{"compound": "Sn2O3", "space_group": "R-3", "system": "free holes", "method": "r2SCAN with spin–orbit coupling", "thermoelectric power at 900 K and a carrier density of 1e+18 cm⁻³ [μV K⁻¹]": 609, "thermoelectric power at 900 K and a carrier density of 1e+19 cm⁻³ [μV K⁻¹]": 412, "thermoelectric power at 900 K and a carrier density of 1e+20 cm⁻³ [μV K⁻¹]": 226, "thermoelectric power at 900 K and a carrier density of 1e+21 cm⁻³ [μV K⁻¹]": 108}
{"compound": "Y2HfN3", "space_group": "P-3m1", "method": "DFT (r2SCAN)", "electron–phonon coupling constant λ": 0.38, "proportion of the total e-ph coupling strength λ carried by the three lowest-lying branches [%]": 16, "SC transition temperature (Tc) [K]": 0.40, "T_c^aniso [K]": 0.43, "McMillan superconducting critical temperature [K]": 0.49, "critical temperature T_c estimated with the Allen–Dynes equation [K]": 0.50}
{"compound": "Ca12Be17O29", "space_group": "F-43m", "system": "at 600 K", "method": "DFT (r2SCAN)", "median free path ℓ of the phonons that carry heat [nm]": 20, "median heat-carrier speed [km/s]": 4.7, "thermal-conductivity-weighted median phonon lifetime [ps]": 4.3}
{"compound": "NiSO4", "space_group": "P21/m", "method": "r2SCAN+U+rVV10", "average vibrational frequency of the nickel atoms [1/cm]": 206, "average vibrational frequency of the sulfur atoms [1/cm]": 673, "average vibrational frequency of the oxygen atoms [1/cm]": 527}
{"compound": "Ba2Cu2ZrS5", "space_group": "C2/m", "method": "HSE06 with spin–orbit coupling", "intrinsic carrier concentration n_i at T = 600 K [cm⁻³]": 6.8e+15, "intrinsic carrier concentration n_i at T = 900 K [cm⁻³]": 3.4e+17}
{"compound": "GaAl3N4", "space_group": "Pm", "system": "at 600 K", "method": "DFT (r2SCAN)", "κ_L along a [W/m·K]": 48, "κ_lat (b axis) [W/m·K]": 70, "κ_lat (c axis) [W/m·K]": 52}
{"compound": "AlCr5S8", "space_group": "F-43m", "method": "DFT (r2SCAN)", "remark": "without LO-TO splitting", "maximum zone-center phonon frequency (no LO-TO splitting) [1/cm]": 395}
{"compound": "wurtzite-stannite Cu2ZnSiS4", "system": "at 600 K", "method": "DFT (r2SCAN)", "50% thermal conductivity accumulation frequency [1/cm]": 40, "90% thermal conductivity accumulation frequency [1/cm]": 64}
{"compound": "La2MoO6", "space_group": "I41/acd", "method": "DFT (r2SCAN)", "gravimetric heat capacity (T = 300 K) [J/(g K)]": 0.383}
{"compound": "Zr2Fe3Ge", "space_group": "P63/mmc", "method": "DFT (r2SCAN)", "root-mean-square displacement of Zr along one axis at 298 K [Å]": 0.066, "root-mean-square displacement of Fe along one axis at 298 K [Å]": 0.064, "root-mean-square displacement of Ge along one axis at 298 K [Å]": 0.066}
{"compound": "baddeleyite (ZrO2)", "method": "DFT (r2SCAN)", "⟨ε_∞⟩": 4.90, "average total dielectric constant (electronic + ionic)": 19.8, "mean energy ⟨ħω⟩ of the polar phonon modes [meV]": 84, "mean phonon energy [meV]": 47, "measured": "static permittivity = 25 (monoclinic); ZrO2 (tetragonal, P42/nmc): electronic permittivity = 4.9 (average over directions)"}
{"compound": "DyAuGe", "space_group": "P63mc", "system": "free holes", "method": "r2SCAN with spin–orbit coupling", "remark": "The undoped crystal's own electrons and holes change the coefficient by 10 μV/K or more up to 10²⁰ per cm³ at 300 K, up to 10²⁰ at 600 K and up to 10²⁰ at 900 K, and the second set's often at heavier doping and lower temperature too. Those values, of which some even have their sign reversed, hang on the overlap, and on giving electrons and holes the same relaxation time. r2SCAN can close a real gap. In the DFT code and without spin-orbit coupling, HSE06 gives these bands no gap", "(PF/τ)_max (300 K) [×10¹⁰ W/(m K² s)]": 1.6, "(PF/τ)_max (600 K) [×10¹⁰ W/(m K² s)]": 6.6, "(PF/τ)_max (900 K) [×10¹⁰ W/(m K² s)]": 14}
{"compound": "leningradite PbCu3V2O8Cl2", "method": "DFT (r2SCAN)", "specific heat at constant volume at 298 K [J/(g K)]": 0.451}
{"compound": "RuGa3", "space_group": "P42/mnm", "system": "at 600 K", "method": "DFT (r2SCAN)", "κ_L along a [W/m·K]": 3.0, "κ_lat (b axis) [W/m·K]": 3.0, "κ_lat (c axis) [W/m·K]": 2.7}
{"compound": "A15 Mo3Pt", "system": "Pt 4f level, reference: platinum, in space group 225", "method": "DFT (r2SCAN)", "core-electron binding energy (CEBE) measured from the Fermi level [eV]": 72.08, "core-level shift (CLS) [eV]": 1.01, "core-level shift excluding final-state screening [eV]": 0.66, "final-state relaxation component of ΔBE [eV]": 0.35}
{"compound": "NaBN2H6", "space_group": "P21/c", "system": "mobile electrons", "method": "r2SCAN with spin–orbit coupling", "thermoelectric power at 600 K and a carrier density of 1e+18 cm⁻³ [μV K⁻¹]": -687, "thermoelectric power at 600 K and a carrier density of 1e+19 cm⁻³ [μV K⁻¹]": -489, "thermoelectric power at 600 K and a carrier density of 1e+20 cm⁻³ [μV K⁻¹]": -294, "thermoelectric power at 600 K and a carrier density of 1e+21 cm⁻³ [μV K⁻¹]": -116}